DFT results

At the WC level, the point defect C_i^0 in cubic C4TaTi3 (No. 221) (32-atom supercell) shows a near-Fermi-level density of states (DOS, window half-width ≈ 0.4 eV) of 0.261 states/eV per atom.
According to r2SCAN+rVV10, the point defect P_N (6-fold site) in hexagonal Hf3N4Sr (No. 194) (on 1 of 24 sublattice sites) has a near-Fermi-level density of states (DOS, window half-width ≈ 0.4 eV) of 0.230 states/eV per atom.
At the r2SCAN+SOC level, the point defect V_Pd^0 (next to 10 Pd and 2 Y) in cubic Pd7Y (No. 225) (32-atom supercell) shows a near-Fermi-level density of states (DOS, window half-width ≈ 0.4 eV) of 0.970 states/eV per atom.
At the OFR2 level, the point defect V_Te^0 (site 3 of 4) in trigonal Hf3SSeTe4 (No. 156) (36-atom supercell) shows a near-Fermi-level density of states (DOS, window half-width ≈ 0.4 eV) of 0.292 states/eV per atom.
At the HSE06 hybrid DFT level, the point defect V_Y^0 (6-fold site) in tetragonal Si2Y3 (No. 127) (30-atom supercell) shows a near-Fermi-level density of states (DOS, window half-width ≈ 0.4 eV) of 0.476 states/eV per atom.
At the r2SCAN meta-GGA level, Al substituting for Ni (site 5 of 5) in VNi12Sb3 (P4/mmm) (4.17% Al) shows a near-Fermi-level density of states (DOS, window half-width ≈ 0.4 eV) of 0.788 states/eV per atom.
According to DFT-LDA, rhombohedral Co2IrSc4 (No. 166) has a near-Fermi-level density of states (DOS, window half-width ≈ 0.4 eV) of 0.636 states/eV per atom.
According to r2SCAN meta-GGA, K on the Ti site in Ti$_2$C (I4$_1$/amd) (1 in 16) has a near-Fermi-level density of states (DOS, window half-width ≈ 0.4 eV) of 0.581 states/eV per atom.